Computed values

DFT-HSE06 predicts that a neutral Cr-on-P antisite in LaCrP2O8 (P-3) (36-atom cell) has a computed occupied-unoccupied gap of 2.437 eV, a total spin magnetic moment of the cell of 10 μB and a largest single-site spin moment (m_max) of 2.848 μB.